Calculated properties

Compound & Symmetry & Case & Functional & Remark & Surface formation energy [J m⁻²] \\
\hline
RuCo2Ni & R3m & (11-20) surface, 5.1 Å film & HSE06 & doubtful: it includes the strain energy of another functional's geometry & 2.09 \\
intermetallic CaMg₃Cu₃ & #176 & (0001) facet, 6.3 Å film & SevenNet-0 (machine-learned potential) & - & 0.69 \\
Rb4Hg2O & C2/m & (110) surface, 12.4 Å film & HSE06 & doubtful: it includes the strain energy of another functional's geometry & 0.11 \\
intermetallic WPd₂ & #71 & (100) facet, 4.1 Å film & rMS-RPBEl & doubtful: it includes the strain energy of another functional's geometry & 2.44 \\